Calculations on Hf on Ge's site in alpha-quartz GeO2 (P3121) with r²SCAN with HSE06 band edges + a polaron self-interaction correction (remark: such peaks were too low in GaN) yield an emission peak if radiative (electron capture at charge +1) of 2.60 eV. With harmonic transition-state theory on optB88-vdW//rev-vdW-DF2, we obtain for the reaction Ru(CH2CHCHCH2)(PhEt)* → Ru(PhEt)* + CH2CHCHCH2* on Ru(0001) precovered with 0.6 PhEt per nm² (1.59 nm² cell, PhEt: ethylbenzene) (remark: the same calculation in rev-vdW-DF2 missed its lab check on clean surfaces' barriers; DFT didn't follow the whole path; may be too fast, as any rise to the separated fragments isn't counted) a log10 of the forward rate constant in s⁻¹ (200 °C) of 9.7, a log10 of the forward rate constant in s⁻¹ (300 °C) of 10.4, a log10 of the forward rate constant in s⁻¹ (400 °C) of 11.0 and a log10 of the reaction probability per collision from the gas (300 °C, if the layer doesn't block it) of 0.0.